According to r2SCAN+rVV10, initially bare NbN(100), after replacing 5.2 N per nm² by 3 Cl each (0.78 nm² cell) (remark: a rebuilt layer, which a real surface needn't reach; from a provisional projection; the slab may be too thin) has a mean Cl-Nb ICOHP (added Cl bonded to 2 Nb) of -3.33 eV and a mean Cl-Nb bond order ICOBI (added Cl bonded to 2 Nb) of 0.50.